First-principles data

compound, space group, system, theory, remark, result
α-quartz silicon(IV) oxide, P3221, "carbon-hydrogen pair (C_O–H_i), N↑ − N↓ equivalent to 1 μB at q = 0 and 0 μB at q = -1", HSE06, such values missed their lab check, "lattice relaxation energy in charge state 0, starting from the relaxed structure of charge state -1 1.18 eV; Huang-Rhys parameter for charge state 0, from the relaxed geometry of charge state -1 20; ħω_eff, charge state q = 0, along the 0/-1 configuration coordinate 50 meV; lattice relaxation energy in charge state -1, starting from the relaxed structure of charge state 0 1.17 eV; Huang-Rhys parameter for charge state -1, from the relaxed geometry of charge state 0 19; ħω_eff, charge state q = -1, along the 0/-1 configuration coordinate 52 meV"
beta-trisilicon tetranitride, P63/m, "chromium at the silicon position, N↑ − N↓ equivalent to 2 μB at q = 0 and 3 μB at q = -1", HISS, such values missed their lab check, "lattice relaxation energy in charge state 0, starting from the relaxed structure of charge state -1 0.96 eV; Huang-Rhys parameter for charge state 0, from the relaxed geometry of charge state -1 13; ħω_eff, charge state q = 0, along the 0/-1 configuration coordinate 67 meV; lattice relaxation energy in charge state -1, starting from the relaxed structure of charge state 0 0.98 eV; Huang-Rhys parameter for charge state -1, from the relaxed geometry of charge state 0 13; ħω_eff, charge state q = -1, along the 0/-1 configuration coordinate 65 meV"
4H-carborundum, -, "boron in an interstitial position, total spin moment of 0 μB in the +1 charge state and 1 μB in the 0 charge state, with a metastable structure in the +1 charge state", r²SCAN, one charge is never the lowest (negative U); such values missed their lab check, "lattice relaxation energy in charge state +1, starting from the relaxed structure of charge state 0 0.52 eV; Huang-Rhys parameter for charge state +1, from the relaxed geometry of charge state 0 9.3; ħω_eff, charge state q = +1, along the +1/0 configuration coordinate 51 meV; lattice relaxation energy in charge state 0, starting from the relaxed structure of charge state +1 0.40 eV; Huang-Rhys parameter for charge state 0, from the relaxed geometry of charge state +1 7.3; ħω_eff, charge state q = 0, along the +1/0 configuration coordinate 47 meV"
monoclinic gallium sesquioxide, -, "carbon at the oxygen position, O site surrounded by 3 Ga atoms averaging 1.87 Å away, m_tot(q = 0) = 0 μB, m_tot(q = -1) = 1 μB", DD-r2SCAN, from an extrapolated curve; such values missed their lab check, "lattice relaxation energy in charge state -1, starting from the relaxed structure of charge state 0 3.33 eV"
germanium, -, "nitrogen-silicon pair (N_Ge–Si_Ge), N↑ − N↓ equivalent to 0 μB at q = +1 and 1 μB at q = 0", HSE06, such values missed their lab check, "lattice relaxation energy in charge state +1, starting from the relaxed structure of charge state 0 0.35 eV; Huang-Rhys parameter for charge state +1, from the relaxed geometry of charge state 0 18; ħω_eff, charge state q = +1, along the +1/0 configuration coordinate 20 meV; lattice relaxation energy in charge state 0, starting from the relaxed structure of charge state +1 0.20 eV; Huang-Rhys parameter for charge state 0, from the relaxed geometry of charge state +1 16; ħω_eff, charge state q = 0, along the +1/0 configuration coordinate 12 meV"
gallium mononitride, -, "palladium at the gallium position, N↑ − N↓ equivalent to 3 μB at q = 0 and 2 μB at q = -1", r²SCAN, such values missed their lab check, "lattice relaxation energy in charge state 0, starting from the relaxed structure of charge state -1 0.43 eV; Huang-Rhys parameter for charge state 0, from the relaxed geometry of charge state -1 9.9; ħω_eff, charge state q = 0, along the 0/-1 configuration coordinate 35 meV; lattice relaxation energy in charge state -1, starting from the relaxed structure of charge state 0 0.44 eV; Huang-Rhys parameter for charge state -1, from the relaxed geometry of charge state 0 10; ħω_eff, charge state q = -1, along the 0/-1 configuration coordinate 34 meV"
m-hafnium(IV) oxide, -, "iridium at the hafnium position, N↑ − N↓ equivalent to 1 μB at q = 0 and 0 μB at q = -1", r²SCAN, such values missed their lab check, "lattice relaxation energy in charge state 0, starting from the relaxed structure of charge state -1 0.80 eV; Huang-Rhys parameter for charge state 0, from the relaxed geometry of charge state -1 19; ħω_eff, charge state q = 0, along the 0/-1 configuration coordinate 34 meV; lattice relaxation energy in charge state -1, starting from the relaxed structure of charge state 0 0.84 eV; Huang-Rhys parameter for charge state -1, from the relaxed geometry of charge state 0 20; ħω_eff, charge state q = -1, along the 0/-1 configuration coordinate 34 meV"
indium gallium zinc oxide, P2/m, "fluorine in an interstitial position, cation-ordered structure, total magnetic moment 1 μB for q = 0 and 0 μB for q = -1", HSE06, such values missed their lab check, "lattice relaxation energy in charge state 0, starting from the relaxed structure of charge state -1 0.93 eV; lattice relaxation energy in charge state -1, starting from the relaxed structure of charge state 0 1.89 eV"
aluminium nitride, -, "nickel at the aluminum position, N↑ − N↓ equivalent to 2 μB at q = +1 and 3 μB at q = 0", DD-r2SCAN, such values missed their lab check, "lattice relaxation energy in charge state +1, starting from the relaxed structure of charge state 0 0.53 eV; Huang-Rhys parameter for charge state +1, from the relaxed geometry of charge state 0 8.1; ħω_eff, charge state q = +1, along the +1/0 configuration coordinate 52 meV; lattice relaxation energy in charge state 0, starting from the relaxed structure of charge state +1 0.60 eV; Huang-Rhys parameter for charge state 0, from the relaxed geometry of charge state +1 8.7; ħω_eff, charge state q = 0, along the +1/0 configuration coordinate 58 meV"
elemental silicon, -, "silver at a substitutional site, N↑ − N↓ equivalent to 2 μB at q = +1 and 1 μB at q = 0", DD-r2SCAN, the spin is unsure; such values missed their lab check, "lattice relaxation energy in charge state +1, starting from the relaxed structure of charge state 0 0.07 eV; Huang-Rhys parameter for charge state +1, from the relaxed geometry of charge state 0 3.9; ħω_eff, charge state q = +1, along the +1/0 configuration coordinate 17 meV; lattice relaxation energy in charge state 0, starting from the relaxed structure of charge state +1 0.08 eV; Huang-Rhys parameter for charge state 0, from the relaxed geometry of charge state +1 4.9; ħω_eff, charge state q = 0, along the +1/0 configuration coordinate 17 meV"
sapphire (aluminum(III) oxide), -, "rhodium at the aluminum position, N↑ − N↓ equivalent to 2 μB at q = -2 and 1 μB at q = -3", HSE06, one charge is never the lowest (negative U); such values missed their lab check, "lattice relaxation energy in charge state -2, starting from the relaxed structure of charge state -3 2.84 eV"
zincblende Si0.5Ge0.5, F-43m, "boron-vacancy pair (B_Ge–V_Si), atomically ordered alloy, net magnetization 1 μB/cell (q = 0), 2 μB/cell (q = -1)", r²SCAN, the spin is unsure; such values missed their lab check, "lattice relaxation energy in charge state 0, starting from the relaxed structure of charge state -1 0.05 eV; Huang-Rhys parameter for charge state 0, from the relaxed geometry of charge state -1 4.8; ħω_eff, charge state q = 0, along the 0/-1 configuration coordinate 10 meV; lattice relaxation energy in charge state -1, starting from the relaxed structure of charge state 0 0.09 eV; Huang-Rhys parameter for charge state -1, from the relaxed geometry of charge state 0 7.4; ħω_eff, charge state q = -1, along the 0/-1 configuration coordinate 12 meV"
HfZrO4, Pc, "vacancy of O, on the O site with 2 Hf + 2 Zr neighbours at a mean 2.19 Å, net spin 1 μB at charge -1 and 0 μB at charge -2", DD-r2SCAN, such values missed their lab check, "lattice relaxation energy in charge state -1, starting from the relaxed structure of charge state -2 0.78 eV; Huang-Rhys parameter for charge state -1, from the relaxed geometry of charge state -2 19; ħω_eff, charge state q = -1, along the -1/-2 configuration coordinate 32 meV; lattice relaxation energy in charge state -2, starting from the relaxed structure of charge state -1 0.71 eV; Huang-Rhys parameter for charge state -2, from the relaxed geometry of charge state -1 17; ħω_eff, charge state q = -2, along the -1/-2 configuration coordinate 32 meV"